Task: estimate the the study of adsorption in BEEF-vdW (on RPBE's structures) result for the (210) surface of ErPdP [Pnma].
Answer: BEEF-vdW ensemble spread of the O* binding energy 0.22 eV, BEEF-vdW uncertainty in the adsorption energy of OOH 0.35 eV and standard deviation of E_ads(O) − E_ads(OOH) over the BEEF-vdW ensemble 0.24 eV